Calculations on a F_O center in Hf3ZrO8 [No. 1] (1a site at (0.34, 0.64, 0.6)) with r2SCAN with HSE06 band edges yield a donor level (0/+) above Ev of 5.08 eV and a donor level (0/+) below Ec of 0.71 eV.
Calculations on the (110) surface of Lu3Al5O12 [Ia-3d] (ending in half a plane of Al over O, from the bulk band edges) with r²SCAN yield an ionization energy of 7.3 eV.